First-principles data

Q: What does DFT-r2SCAN give for rhodium metal(110) surface [Fm-3m] (bulk cleaved between atomic layers separated by 1.34 Å, 16.1 Å slab, 1×1 in-plane cell, outermost Rh after relaxation) (remark: r2SCAN probably overstates the clean faces' magnetism)?
A: The outward displacement from the ideal bulk position is -0.11 Å, the lateral displacement relative to the bulk-terminated position is 0.00 Å, the net Bader charge is -0.02 e, the minimum Rh-Rh distance is 2.595 Å and the on-site magnetic moment m is 0.80 μ_B.

Q: What does PBEsol on HSE06 geometries give for a Sb-for-N substitution in beta-silicon nitride (charge +1, spin 1/2, on the N site with 3 Si at a mean 1.74 Å, about Cs symmetry, nucleus: Si with 3 N at 1.72 to 1.77 Å and 1 Sb at 2.41 Å, 2.41 Å from the atom with the most spin, mean of 2 alike) (remark: this charge is never the stable one; the isotropic part lacks core polarization)?
A: The isotropic hyperfine constant a(²⁹Si) is 4.02 MHz and the ²⁹Si dipolar hyperfine coupling T (A∥ = a_iso + 2T) is -1.74 MHz.